LDA run on cubic MgSc3N [Pm-3m] finished: volume = 17.3 A^3/atom
PBEsol run on Zr4TiZn [P4/mmm] finished: in-plane ρ0 × λ (⊥ c) = 9.498 10⁻¹⁶ Ω m², ρλ product along [001] = 22.87 10⁻¹⁶ Ω m², ν (Hill average) = 0.358, polycrystalline longitudinal elastic wave velocity vl = 4.674 km s⁻¹, S-wave velocity of the polycrystalline material = 2.198 km s⁻¹, Debye temperature ΘD from the average sound velocity = 271.8 K
HSE06 run on orthorhombic Na2AgCl3 [Immm], ε_biax = -1% in the (001) plane finished: a-axis lattice constant = 3.961 Å, b lattice parameter = 5.574 Å, unit-cell parameter c = 12.03 Å, ρ = 3.253 g/cc, average distance from each atom to its closest neighbor = 2.787 Å, minimum distance from Cl to its nearest neighbors = 2.787 Å
vdW-DF run on rhombohedral SrIrZn2 [R3m] (remark: doubtful: it includes the strain energy of another functional's geometry) finished: E_form = -0.40 eV atom⁻¹
HISS+SOC run on tetragonal CaCuTeF [P4/nmm] finished: calculated minimum vertical band gap = 2.872 eV
PBEsol run on Lu2MnNi3Ge4 [C222] finished: electronic DOS in a window of about ±0.4 eV centered on the Fermi energy = 0.626 states/eV per atom, Hill-averaged shear modulus GH = 62.27 GPa, Young's modulus (Voigt–Reuss–Hill average) = 162.6 GPa, maximum phonon frequency at Γ (simulation cell) = 340.5 cm-1, energy of mixing ΔE_mix (reference states: LuMn2Ge2 and LuNi2Ge2, both in space group I4/mmm) = 16.40 meV per atom, ν (Hill average) = 0.306
r2SCAN+rVV10 run on rhombohedral GeSc2Te4 [R-3m] finished: calculated E_gap = 0.84 eV
HSE06 run on trigonal Cs3F2Br [P-3m1] finished: calculated minimum vertical band gap = 5.415 eV
optB88-vdW run on tetragonal Au2AgNiIn2 [P-4m2] (remark: doubtful: it includes the strain energy of another functional's geometry) finished: E_form = 0.02 eV atom⁻¹
PBEsol0 run on Br [P21/c] finished: calculated E_gap = 2.74 eV
r2SCAN+D3(BJ) run on trigonal Hf2SnS2Se4 [P3m1] finished: harmonic mean of the directional hole effective masses = 0.293 m_0
HSE06 run on trigonal In2Ga2NAs3 [P3m1] finished: electronic DOS in a window of about ±0.2 eV centered on the Fermi energy = 0.085 states/eV per atom
PBEsol run on AlRuGa [Pmmm] finished: ν (Hill average) = 0.278, polycrystalline longitudinal elastic wave velocity vl = 6.072 km s⁻¹, S-wave velocity of the polycrystalline material = 3.366 km s⁻¹, Debye temperature ΘD from the average sound velocity = 438.4 K
SCAN run on KAgCu2Br4 [I222] finished: E_form = -0.84 eV atom⁻¹
HSE06 run on hexagonal CaRh3InGe [P-6m2] finished: E_form = -0.67 eV atom⁻¹
HSE06 run on ZrSnO4 [I-4m2], +2.4% biaxial strain in the (001) plane, other dimensions held finished: calculated E_gap = 4.53 eV
MN15-L run on WRh [Pmma] finished: electronic DOS in a window of about ±0.2 eV centered on the Fermi energy = 0.709 states/eV per atom, Fermi velocity averaged over the Fermi surface = 5.467 10⁵ m/s
r2SCAN+SOC run on WRu3Si4 [R3], +2.25% shear strain between [11-20] and [1-100] finished: electronic DOS in a window of about ±0.2 eV centered on the Fermi energy = 0.523 states/eV per atom, strain energy = 2.582 meV per atom, stress in shear = 2.735 GPa
HISS+SOC run on Ca3Ta2O8 [C2/m], on the lattice of Ca3V2O8 finished: calculated E_gap = 6.63 eV
GW (G₀W₀@r2SCAN) run on two-layer pseudowollastonite (CaSiO3) [C2/c], +1% biaxial strain in the (001) plane finished: calculated E_gap = 7.40 eV
PBEsol run on CaHfSb [P4/nmm] finished: elastic modulus C33 = 116.2 GPa, elastic modulus C44 = 35.32 GPa, polarization-averaged intraband plasma energy = 2.893 eV, in-plane Drude plasma frequency = 3.480 eV, orientationally averaged ρλ figure of merit = 29.74 10⁻¹⁶ Ω m², in-plane ρ0 × λ (⊥ c) = 20.47 10⁻¹⁶ Ω m²
r2SCAN run on monoclinic Sr2AgIn3 [Cm] finished: λ = 0.419, electronic mean free path at room temperature = 6.675 nm
PBEsol run on orthorhombic Mo3Ag [Cmmm] finished: bulk modulus = 224 GPa
r2SCAN run on hexagonal TiNb5N6 [P-62m] finished: ρ = 7.888 g/cc, average distance from each atom to its closest neighbor = 2.188 Å, a-axis lattice constant = 5.135 Å, unit-cell parameter c = 5.499 Å, average distance from the Ti site to its 6 nearest neighbors = 2.183 Å